Simulation summary

## WC-type NbN in P-6m2, (11-20) surface, 8.9 Å film
LDA results
work function: 4.42 eV
experimental value: NbN (phase not stated): work function = 3.92 eV

## CdZnS2 in R3m, (11-20) surface, 7.9 Å film
vdW-DF-cx results
calculated band gap: 2.00 eV

## Li₃As(110) in Fm3̄m, #225, d_slab = 6.5 Å
PET-OMat-S (machine-learned potential) results
surface energy: 0.69 J/m²

## Al₄PAs₂Sb(112̄0) in R3m, #160, d_slab = 10.2 Å
AM05 results
ionization potential: 4.82 eV